DFT results

HSE06 + spin-orbit coupling predicts that the GaAs/In0.0625Al0.4375Ga0.5As heterojunction, strained to GaAs (110) has an electron barrier from the first layer into the second of 0.341 eV, a hole barrier from the first layer into the second of 0.205 eV, a calculated first layer's gap of 1.304 eV and a calculated second layer's gap of 1.850 eV.
HSE06 + spin-orbit coupling predicts that the Al0.875Ga0.125As0.9375P0.0625/AlAs heterojunction, strained to AlAs (001) has an electron barrier from the first layer into the second of -0.025 eV, a hole barrier from the first layer into the second of 0.057 eV, a calculated first layer's gap of 1.960 eV and a calculated second layer's gap of 1.992 eV.
HSE06 + spin-orbit coupling predicts that the GaSb/InAs1−xPx (x = 0.25) heterojunction, strained to GaSb (001) has an electron barrier from the first layer into the second of -0.756 eV, a hole barrier from the first layer into the second of 0.602 eV, a calculated first layer's gap of 0.589 eV and a calculated second layer's gap of 0.435 eV.
HSE06 + spin-orbit coupling gives the In0.6875Al0.3125As0.375P0.625/InP heterojunction, strained to InP (001) an electron barrier from the first layer into the second of -0.240 eV, a hole barrier from the first layer into the second of 0.070 eV, a calculated first layer's gap of 1.554 eV and a calculated second layer's gap of 1.384 eV.
HSE06 + spin-orbit coupling predicts that the Si0.65625Ge0.3125Sn0.03125/Si heterojunction, strained to Si0.75Ge0.25 (001) has an electron barrier from the first layer into the second of -0.246 eV, a hole barrier from the first layer into the second of 0.320 eV, a calculated first layer's gap of 0.887 eV and a calculated second layer's gap of 0.961 eV.
HSE06 + spin-orbit coupling predicts that the Zn0.75Mg0.25S0.4375Se0.5625/In0.125Al0.875P0.9375Sb0.0625 heterojunction, strained to Ge (110) (remark: this method failed a lab check: barrier for electrons) has an electron barrier from the first layer into the second of -0.021 eV.
a dielectric-dependent hybrid + spin-orbit coupling predicts that β-Al0.25In0.25Ga1.5O3/β-Al0.5In0.5GaO3 on β-Ga2O3(010) has an electron barrier from the first layer into the second of -0.120 eV, a calculated first layer's gap of 5.016 eV and a calculated second layer's gap of 4.691 eV.
HSE06 + spin-orbit coupling predicts that the GaAs1−xSbx (x = 0.875)/GaSb heterojunction, strained to GaSb (001) has an electron barrier from the first layer into the second of 0.162 eV, a hole barrier from the first layer into the second of -0.011 eV, a calculated first layer's gap of 0.438 eV and a calculated second layer's gap of 0.589 eV.
HSE06 + spin-orbit coupling predicts that the GaAs1−xSbx (x = 0.0625)/InxAl1−xAs (x = 0.0625) heterojunction, strained to GaAs0.9375Sb0.0625 (001) has an electron barrier from the first layer into the second of 0.247 eV, a hole barrier from the first layer into the second of 0.614 eV, a calculated first layer's gap of 1.107 eV and a calculated second layer's gap of 1.968 eV.
HSE06 + spin-orbit coupling gives the Hg0.3125Zn0.5Mg0.1875Se/CdxMg1−xSe (x = 0.125) heterojunction, strained to InP (110) an electron barrier from the first layer into the second of 1.004 eV, a hole barrier from the first layer into the second of 0.695 eV, a calculated first layer's gap of 1.456 eV and a calculated second layer's gap of 3.155 eV.
a dielectric-dependent hybrid + spin-orbit coupling predicts that the Y0.5Bi0.5Sc0.5In0.5O3/KNbO3 heterojunction, strained to Y0.5Bi0.5Sc0.5In0.5O3 (001) (remark: this method failed a lab check: barrier for electrons) has an electron barrier from the first layer into the second of -2.005 eV.
HSE06 + spin-orbit coupling predicts that the MgS/MgS1−xTex (x = 0.125) heterojunction, strained to GaAs (001) has an electron barrier from the first layer into the second of -0.072 eV, a hole barrier from the first layer into the second of -1.061 eV, a calculated first layer's gap of 4.534 eV and a calculated second layer's gap of 3.401 eV.
HSE06 + spin-orbit coupling predicts that the AlxGa1−xSb (x = 0.875)/InxAl1−xSb (x = 0.0625) heterojunction, strained to GaSb (001) has an electron barrier from the first layer into the second of 0.002 eV, a hole barrier from the first layer into the second of 0.006 eV, a calculated first layer's gap of 1.394 eV and a calculated second layer's gap of 1.402 eV.
HSE06 + spin-orbit coupling gives the In0.5Ga0.5P0.375Sb0.625/In0.9375Al0.0625P0.75Sb0.25 heterojunction, strained to GaAs0.1875Sb0.8125 (001) an electron barrier from the first layer into the second of -0.190 eV, a hole barrier from the first layer into the second of 0.395 eV, a calculated first layer's gap of 0.615 eV and a calculated second layer's gap of 0.820 eV.
HSE06 + spin-orbit coupling gives Hg0.4375Cd0.5625Te/Cd0.5625Mg0.4375Te on CdTe(001) an electron barrier from the first layer into the second of 0.927 eV, a hole barrier from the first layer into the second of 0.497 eV, a calculated first layer's gap of 0.516 eV and a calculated second layer's gap of 1.941 eV.
HSE06 + spin-orbit coupling predicts that In0.75Ga0.25As/In0.5Al0.5As0.625Sb0.375 on GaSb(110) has an electron barrier from the first layer into the second of 0.788 eV, a hole barrier from the first layer into the second of -0.019 eV, a calculated first layer's gap of 0.118 eV and a calculated second layer's gap of 0.886 eV.
HSE06 + spin-orbit coupling gives the AlxGa1−xSb (x = 0.6875)/InxAl1−xSb (x = 0.0625) heterojunction, strained to In0.0625Al0.9375Sb (110) an electron barrier from the first layer into the second of 0.113 eV, a hole barrier from the first layer into the second of 0.132 eV, a calculated first layer's gap of 1.272 eV and a calculated second layer's gap of 1.517 eV.
HSE06 + spin-orbit coupling gives GaSb/Hg0.3125Zn0.6875Se0.5Te0.5 on GaSb(110) (remark: this method failed a lab check: barrier for electrons) an electron barrier from the first layer into the second of -0.398 eV.
HSE06 + spin-orbit coupling predicts that the CdS/InxAl1−xAs (x = 0.25) heterojunction, strained to InP (110) (remark: this method failed a lab check: barrier for electrons) has an electron barrier from the first layer into the second of 0.848 eV.
HSE06 + spin-orbit coupling gives the In0.5625Ga0.4375As0.8125P0.1875/InxGa1−xAs (x = 0.4375) heterojunction, strained to InP (001) an electron barrier from the first layer into the second of -0.070 eV, a hole barrier from the first layer into the second of -0.068 eV, a calculated first layer's gap of 0.766 eV and a calculated second layer's gap of 0.627 eV.
HSE06 + spin-orbit coupling predicts that GaAs0.375Sb0.625/InP on In0.5625Al0.4375As(001) has an electron barrier from the first layer into the second of -0.186 eV, a hole barrier from the first layer into the second of 0.904 eV, a calculated first layer's gap of 0.636 eV and a calculated second layer's gap of 1.355 eV.
HSE06 + spin-orbit coupling predicts that the AlAs1−xPx (x = 0.0625)/AlxGa1−xAs (x = 0.0625) heterojunction, strained to GaAs (001) has an electron barrier from the first layer into the second of -0.033 eV, a hole barrier from the first layer into the second of -0.580 eV, a calculated first layer's gap of 1.987 eV and a calculated second layer's gap of 1.373 eV.
HSE06 + spin-orbit coupling predicts that ZnS0.125Se0.875/GaAs on GaAs(110) (remark: this method failed a lab check: barrier for electrons) has an electron barrier from the first layer into the second of -0.044 eV.
a dielectric-dependent hybrid + spin-orbit coupling predicts that the LaInO3/SrZrO3 heterojunction, strained to PrScO3 (001) (remark: this method failed a lab check: barrier for electrons) has an electron barrier from the first layer into the second of 0.267 eV.